DFT results

RhGeTe in Pbca, temperature: 600, bands: hse06, doping: 21 by Boltzmann transport at a constant relaxation time (r2SCAN's bands fitted to HSE06's, with spin-orbit coupling) → Seebeck coefficient with 10²¹ electrons per cm³ at 600 K from the bands alone -69 μV/K, conductivity mass with 10²¹ electrons per cm³ at 600 K 0.88 mₑ, complexity factor with 10²¹ electrons per cm³ at 600 K 1.6, peak power factor with electrons at 600 K for 10 fs 9.4 μW/(cm K²), peak power factor with electrons at 600 K for 10 fs along the best axis 17.2 μW/(cm K²), ratio of the best axis's peak power factor with electrons at 600 K to the worst axis's at that doping 1.3
Ca2NiO4 in Pbam, orthorhombic, temperature: 600, bands: hse06, doping: 21 by Boltzmann transport at a constant relaxation time (r2SCAN's bands fitted to HSE06's, with spin-orbit coupling) → Seebeck coefficient with 10²¹ electrons per cm³ at 600 K from the bands alone -182 μV/K, conductivity mass with 10²¹ electrons per cm³ at 600 K 2.40 mₑ, complexity factor with 10²¹ electrons per cm³ at 600 K 2.2, peak power factor with electrons at 600 K for 10 fs 38.8 μW/(cm K²), peak power factor with electrons at 600 K for 10 fs along the best axis 82.3 μW/(cm K²), ratio of the best axis's peak power factor with electrons at 600 K to the worst axis's at that doping 24.1
PtI2 in R-3, temperature: 600, bands: hse06, doping: 21 by Boltzmann transport at a constant relaxation time (r2SCAN's bands fitted to HSE06's, with spin-orbit coupling) → Seebeck coefficient with 10²¹ electrons per cm³ at 600 K from the bands alone -83 μV/K, conductivity mass with 10²¹ electrons per cm³ at 600 K 1.72 mₑ, complexity factor with 10²¹ electrons per cm³ at 600 K 0.8, peak power factor with electrons at 600 K for 10 fs 13.6 μW/(cm K²), peak power factor with electrons at 600 K for 10 fs along the best axis 22.3 μW/(cm K²), ratio of the best axis's peak power factor with electrons at 600 K to the worst axis's at that doping 2.4
Cd2Ni3O8 in C2/m, monoclinic, temperature: 600, bands: hse06, doping: 21 by Boltzmann transport at a constant relaxation time (r2SCAN's bands fitted to HSE06's, with spin-orbit coupling) → Seebeck coefficient with 10²¹ electrons per cm³ at 600 K from the bands alone -172 μV/K, conductivity mass with 10²¹ electrons per cm³ at 600 K 2.13 mₑ, complexity factor with 10²¹ electrons per cm³ at 600 K 2.3, peak power factor with electrons at 600 K for 10 fs 39.2 μW/(cm K²), peak power factor with electrons at 600 K for 10 fs along the best axis 48.7 μW/(cm K²), ratio of the best axis's peak power factor with electrons at 600 K to the worst axis's at that doping 1.7
delafossite copper aluminum oxide in R-3m, rhombohedral, temperature: 600, doping: 21 by a constant relaxation time in r2SCAN with spin-orbit coupling → Seebeck coefficient with 10²¹ electrons per cm³ at 600 K from the bands alone -74 μV/K, Seebeck coefficient with 10²¹ holes per cm³ at 600 K from the bands alone 281 μV/K
orpiment (arsenic trisulfide), temperature: 600, bands: hse06, doping: 21 by Boltzmann transport at a constant relaxation time (r2SCAN's bands fitted to HSE06's, with spin-orbit coupling) → Seebeck coefficient with 10²¹ electrons per cm³ at 600 K from the bands alone -123 μV/K, conductivity mass with 10²¹ electrons per cm³ at 600 K 2.00 mₑ, complexity factor with 10²¹ electrons per cm³ at 600 K 1.3, peak power factor with electrons at 600 K for 10 fs 23.7 μW/(cm K²), peak power factor with electrons at 600 K for 10 fs along the best axis 25.4 μW/(cm K²), ratio of the best axis's peak power factor with electrons at 600 K to the worst axis's at that doping 1.2
CsLaTe2 in R-3m, temperature: 600, bands: hse06, doping: 21 by Boltzmann transport at a constant relaxation time (r2SCAN's bands fitted to HSE06's, with spin-orbit coupling) → Seebeck coefficient with 10²¹ electrons per cm³ at 600 K from the bands alone -74 μV/K, conductivity mass with 10²¹ electrons per cm³ at 600 K 0.63 mₑ, complexity factor with 10²¹ electrons per cm³ at 600 K 2.8, peak power factor with electrons at 600 K for 10 fs 31.6 μW/(cm K²), peak power factor with electrons at 600 K for 10 fs along the best axis 37.9 μW/(cm K²), ratio of the best axis's peak power factor with electrons at 600 K to the worst axis's at that doping 2.1